Simulation summary

1. ZrNb2ON4 (#36): SCAN calculated minimum direct band gap 1.43 eV
2. Ba2InUS6 (P21/c): r²SCAN min. optical phonon freq. 50 1/cm
3. LiAlB4 (#191): r²SCAN calculated density 2.47 g/cc, formation energy with respect to competing phases 60 meV/atom, atomization energy per atom 5.13 eV per atom, total density of states (TDOS) at E_F 0.19 per eV per atom
4. ordered In0.2Al0.8As(100) slab (#119): r2SCAN+rVV10 specific surface energy 0.9 J/m²
5. MgZn2O3 (#44), temperature: 300: r²SCAN r2SCAN BTE lattice thermal conductivity along c at 300 K 33.18 W/mK
6. KNbSe2 (#194): G₀W₀@r2SCAN, with spin-orbit coupling where it matters, averaged at 300 K, over all directions average electron effective mass (G0W0) 0.85 m_e
7. CdZnInOF5 (#7): r2SCAN+rVV10 formation energy per atom -2.4 eV per atom
8. Pt2Rh3O6 (P-3m1), (0001) surface: r2SCAN+D4 work function φ 7.1 eV
9. TlYTe4 (#140), start: r²SCAN, carriers: electrons: G₀W₀@r2SCAN, with spin-orbit coupling where it matters, averaged at 300 K, over all directions average electron effective mass (G0W0) 0.41 m_e
10. TaCu3Po4 (P3m1): r²SCAN (remark: the magnetic order is undecided) largest atom-resolved magnetic moment 0.29 μ_B, μ_0M 0.02 T, abs(P(E_F)) 18 %, lowest energy among non-FM spin configurations, referenced to FM 0.0 meV per magnetic atom
11. KCaICl4 (#74): HSEsol calculated energy gap 3.6 eV
12. V2GeSi3 (P4mm): r²SCAN calculated density 5.50 g/cc, atomization energy per atom 4.83 eV per atom, total density of states (TDOS) at E_F 0.387 per eV per atom
13. OsW2Te4 (#1): Boltzmann equation in r2SCAN+rVV10 coherence fraction κ_C/(κ_P + κ_C) at 300 K from r2SCAN BTE calculations 0.90 %, κ_L anisotropy (max/min) at 300 K from the r²SCAN phonon BTE 1.10, smallest eigenvalue of the κ_L tensor at 300 K (r2SCAN-BTE) 5.34 W/mK, mean phonon Γ/ω at 300 K (r2SCAN BTE) 0.57 %, orientation-averaged phonon thermal conductivity at 300 K from r²SCAN Boltzmann transport calculations 5.58 W/mK
14. NaZn2InTe4 (I-42m), wavelength: 470, thickness: 400, diameter: 20, bias: 0.8, gap: HSE06, bands: semilocal: HSE06, with r2SCAN's spin-orbit correction calculated photodiode band gap 1.58 eV
15. Sc7As5Te2 (#166): GGA-PBEsol B_0 86 GPa
16. L21 ScPt2In: GGA-PBEsol B_0 162 GPa